We ran r²SCAN+rVV10 on CdGaSbSe in R3m and found that its CB to CB+1 separation ΔE at the CBM k-point is 0.69 eV, its smallest energy separation to the next band among states near the valence band maximum is 0.00 eV, its mh* along the lightest direction is 0.24 m_e, its largest principal effective mass of holes is 1.67 m_e, its energy separation between the VBM and the opposite-spin valence band edge is 0.00 eV and its splitting between the top two valence bands at the VBM is 0.00 eV. We ran r2SCAN on TcFe₁₂ in R3̄ and found that its crystal density is 8.21 g/cc, its energy above the lowest-energy combination of other phases is 23 meV atom⁻¹, its cohesion energy is 4.76 eV per atom and its electronic density of states at the Fermi level N(EF) is 0.77 per eV per atom. We ran G₀W₀@r²SCAN (with r²SCAN's spin-orbit coupling added) on SrCaGe in Pnma and found that its theoretical minimum direct band gap (G0W0+SOC) is 1.03 eV and its theoretical difference between the direct and fundamental band gaps (G0W0+SOC) is 0.02 eV. When the (0001) Ni₂Si₃ surface in P6₃/mmc is calculated with r2SCAN (remark: on (0001), O next to Si, H to Ni), the r2SCAN energy of H₂O fragments coadsorbed on neighboring sites is -1.23 eV. We ran r²SCAN+rVV10 on ditellurium pentoxide (Te₂O₅) in P2₁ and found that its G-modulus is 46 GPa and its Young's modulus E is 109 GPa. When the (213̄7) PdAu₆ surface in R3̄m is calculated with PBEsol, the specific surface energy is 1.21 J m⁻². When NbMo in Pm3̄m is calculated with r2SCAN, the G-modulus is 78 GPa and the Young's modulus E is 209 GPa. When the (111) surface of Ni3In in Pm-3m is calculated with RPBE, the H adsorption energy (RPBE) is -0.62 eV, the N adsorption energy (RPBE) is 0.04 eV and the ΔE_H* − ΔE_N* (RPBE) is -0.662 eV. We ran r²SCAN+D4 on Sb₄Te₃ in R3̄m and found that its ΔHf is -0.08 eV per atom. When Hf₈Ti₈Pd₄₈O in P3m1 (treated as non-magnetic) is calculated with r2SCAN, the ΔHf is -0.76 eV per atom. When stannite Cu₂HgSnSe₄ is calculated with r2SCAN, the G-modulus is 22 GPa and the Young's modulus E is 58 GPa. We ran r2SCAN on SmFeCo in Imma (remark: 4f levels left out) and found that its theoretical bandgap is 0.00 eV. We ran RPBE on the (112) ZrCuGe₂ surface in P4/nmm and found that its RPBE E_ads(CO₂, molecular) is -0.15 eV. We ran r2SCAN on Ho3Co2Ge4 in C2/m (remark: 4f moments left out) and found that its net spin moment is 0.00 μB per atom. When Hf₁₈Ti₉C₂₇N in C2/m (treated as non-magnetic) is calculated with r2SCAN, the ΔHf is -0.99 eV per atom. When Ag₈Zn₁₆Al₇BO₃₂ in I4̄2m is calculated with r²SCANh, the cell volume per atom is 11.8 Å3/atom. When the (101) facet of potassium tetraperoxoniobate (K₃Nb(O₂)₄) in I4̄2m is calculated with r2SCAN, the specific surface energy is 0.35 J m⁻². We ran r2SCAN on wurtz-stannite AgCd₂GaS₄ and found that its compression modulus is 63 GPa. We ran r²SCAN+rVV10 on Y₂AsO in R3̄m and found that its cell volume per atom is 18.7 Å3/atom. We ran r²SCAN+rVV10 on CuZn₃InS₅ in C222₁ (elements: metals) and found that its ΔE for the lowest-energy site swap of two unlike atoms is 0.29 eV. When Zn₂SiSe₄ in I4̄2m is calculated with r²SCAN+rVV10, the compression modulus is 46 GPa. We ran r²SCAN (on a learned potential's structures, which DFT didn't relax again where its forces were small, with any size correction from that potential's own relaxations) on geikielite (MgTiO3) in R-3 and found that its lowest energy barrier for long-range migration of interstitial Cu is 1.654 eV. We ran r2SCAN on the (211) Ta₁₁Al₄ surface in P4₂/mnm and found that its specific surface energy is 2.62 J m⁻². When AlIr₂O₆ in P321 is calculated with r2SCAN, the ΔHf is -1.53 eV per atom.